[r2SCAN] La3 O6 Sc1 [Cm], using the La3YO6 cell parameters (remark: doubtful): harmonic average of the effective mass of holes over crystal directions = 3.161 m0
[GLLB-SC] ordered Cd0.5Zn0.5Te0.5Se0.5 [R3m], under +3.6% shear between [1-100] and [0001]: harmonic average of the effective mass of holes over crystal directions = 0.224 m0
[PBEsol] ordered ZnS0.8Se0.2 [R3m], ε_[1-100] = +1%, uniaxial: harmonic average of the effective mass of holes over crystal directions = 0.386 m0, strain energy = 0.434 meV atom⁻¹, longitudinal stress in uniaxial tension (+) or compression (−) = 0.884 GPa
[AM05] ordered In0.5Al0.5BP2 [Amm2]: harmonic average of the effective mass of holes over crystal directions = 0.265 m0
[GLLB-SC] antifluorite sodium selenide (remark: doubtful): harmonic average of the effective mass of holes over crystal directions = 1.082 m0
[r2SCAN] chromium trioxide [Ama2], ε = +3% along [100], all other strain components zero (remark: doubtful): harmonic average of the effective mass of holes over crystal directions = 2.215 m0
[r2SCAN] Al2 F2 Mg1 N2 [F-43m]: harmonic average of the effective mass of holes over crystal directions = 0.863 m0
[PBE+D3(BJ)] CaZnCl4 [P2/m] (remark: doubtful): harmonic average of the effective mass of holes over crystal directions = 1.953 m0
[r2SCAN+D3(BJ)] ordered Sb2S1.5Se1.5 [P21/m]: harmonic average of the effective mass of holes over crystal directions = 0.833 m0
[AM05] ordered Si0.25Ge0.75C [P-43m], ε_[001] = +2%, uniaxial: harmonic average of the effective mass of holes over crystal directions = 0.474 m0
[PBEsol] Fe2 O14 P4 Sr1 [P-1] (remark: not the ground state; doubtful): harmonic average of the effective mass of holes over crystal directions = 1.560 m0
[PBEsol] V2O5 [C2/c], on the lattice of Nb2O5: harmonic average of the effective mass of holes over crystal directions = 2.018 m0
[r2SCAN] S3 Se3 Sn2 Zr1, freestanding sheet, using the TiSn2S3Se3 cell parameters: harmonic average of the effective mass of holes over crystal directions = 0.255 m0
[PBE] 2H-SiC [P63mc], +1.6% biaxial strain in the (10-10) plane: harmonic average of the effective mass of holes over crystal directions = 0.649 m0; vs lab value: unstrained SiC (4H, P63mc): hole mass 1 m_e (300 K)
[PBEsol] C3 Si2 Sn1 [I-4m2], (001) biaxial strain, ε = +1.2%: harmonic average of the effective mass of holes over crystal directions = 0.432 m0, strain energy = 3.509 meV atom⁻¹, mean in-plane stress (negative in compression) = 3.945 GPa
[PBE] CLLC [P4/mmm] (remark: doubtful): harmonic average of the effective mass of holes over crystal directions = 4.142 m0